tetragonal AgPd₁₄Cr (space group P4/mmm, No. 123), point defect v_Pd⁰ (site 4 of 5), 32-site supercell, all Δμ = 0 relative to the elemental phases | DFT (PBEsol) | formation energy E_f 1.40 eV
hexagonal VCsI₃ (space group P6₃/mmc, No. 194), point defect Va_I⁰, 30-site supercell, all Δμ = 0 relative to the elemental phases | r2SCAN+D3(BJ) (remark: not the ground state) | formation energy E_f 3.33 eV